DFT results

Q: What does TASK give for near-interface O interstitial in the m-HfO<sub>2</sub>(001)/a-SiO<sub>2</sub> stack (2.2 Å into the monoclinic HfO2 from interface 1, bonded to 2 Hf + 1 O at charge +2, bonded to 2 Hf + 1 Si at charge -2) (remark: one site in one model; a metastable level in HSE06; the defect moves or rebonds away from this site; not converged with the cell's size; its depth differs with its charge; the same calculation in HSE06 missed its lab check)?
A: The (0/-1) charge transition level above the VBM of monoclinic HfO<sub>2</sub> is 0.87 eV and the (-1/-2) charge transition level above the VBM of monoclinic HfO<sub>2</sub> is 1.03 eV.